Computed values

According to HSE06 hybrid DFT, Na3BaSr2BiSb2 (space group Amm2) has a calculated band gap of 1.35 eV.
According to r2SCAN+rVV10, C5H4LiNO3S (space group P-1) has a calculated band gap of 4.35 eV.